orthorhombic ordered Zr0.5Ti0.5Ge in Pmmn (at 6 gigapascals) was studied in DFT-PBEsol, where its density of states within about 0.2 eV of the Fermi energy equals 0.377 states/eV per atom.
Within DFT-r2SCAN, tetragonal CGe2Si2Sn in I-4m2 (+1.6% (001) biaxial strain) (remark: doubtful) is found to have a density of states within about 0.2 eV of the Fermi energy of 0.187 states/eV per atom and a strain energy Es of 4.447 meV per atom.
L11 CuNi was studied in DFT-PBE (remark: doubtful), where its density of states within about 0.2 eV of the Fermi energy equals 0.903 states/eV per atom.
ZrVSiGe in Pmm2 (-2.4% biaxial strain in the (001) plane) was studied in DFT-PBE, where its density of states within about 0.2 eV of the Fermi energy equals 0.973 states/eV per atom, its strain energy Es equals 14.31 meV per atom and its average in-plane stress (tensile positive) equals -5.400 GPa.
Within rev-vdW-DF2, rhombohedral ReSSe in R3m is found to have a density of states within about 0.2 eV of the Fermi energy of 0.761 states/eV per atom, an average vF of 3.198 10⁵ m/s, a Hill-averaged shear modulus GH of 22.59 GPa, a polycrystalline Young's modulus (Hill) of 58.65 GPa, a second-order elastic constant C11 of 130.8 GPa and a second-order elastic constant C12 of 9.13 GPa.
orthorhombic Ag2Mo5 in Fmmm (-1.5% (001) biaxial strain) was studied in DFT-PBEsol, where its density of states within about 0.2 eV of the Fermi energy equals 0.677 states/eV per atom, its strain energy Es equals 10.56 meV per atom and its average in-plane stress (tensile positive) equals -7.162 GPa.
WReSe4 in P-6m2 was studied in MS2, where its density of states within about 0.2 eV of the Fermi energy equals 0.566 states/eV per atom, its spin polarisation of the electronic states near the Fermi level equals 3.17 % and its maximum local spin moment equals 0.103 μB.
Within DFT-PBEsol, LaRe3Si2 in P6/mmm (remark: doubtful: the k-mesh, or the interpolation on it, may be too coarse) is found to have a density of states within about 0.2 eV of the Fermi energy of 0.823 states/eV per atom.
Ir in P63/mmc was studied in DFT-r2SCAN, where its density of states within about 0.2 eV of the Fermi energy equals 0.954 states/eV per atom and its energy relative to fcc equals 26.86 meV per atom.
Within DFT-PBE, tetragonal HfN3NbTi in I4mm (uniaxial ε_[110] = +1%, ε⊥ = 0) is found to have a density of states within about 0.2 eV of the Fermi energy of 0.387 states/eV per atom.
orthorhombic N3NbTiV in Imm2 (shear strain of +3.38% between the [100] and [001] directions) was studied in DFT-PBEsol, where its density of states within about 0.2 eV of the Fermi energy equals 0.547 states/eV per atom, its strain energy Es equals 8.543 meV per atom and its τ_shear equals 8.476 GPa.
WC-type HfN (at 5 gigapascals) was studied in DFT-r2SCAN, where its density of states within about 0.2 eV of the Fermi energy equals 0.730 states/eV per atom.
Within optB88-vdW, SnGeS2Te2 in Pm is found to have a density of states within about 0.2 eV of the Fermi energy of 0.161 states/eV per atom.
Within DFT-PBEsol, Cs2AuInCl6 in P4/mmm (remark: doubtful) is found to have a density of states within about 0.2 eV of the Fermi energy of 0.087 states/eV per atom.
Within WC, orthorhombic Hf7Sr in Pmm2 (+1.5% (001) biaxial strain) is found to have a density of states within about 0.2 eV of the Fermi energy of 0.874 states/eV per atom.
Within DFT-PBE, Sc4Fe2InAl in Pmmm (-2.4% biaxial strain in the (010) plane) is found to have a density of states within about 0.2 eV of the Fermi energy of 0.380 states/eV per atom, a strain energy Es of 12.25 meV per atom and an average in-plane stress (tensile positive) of -4.540 GPa.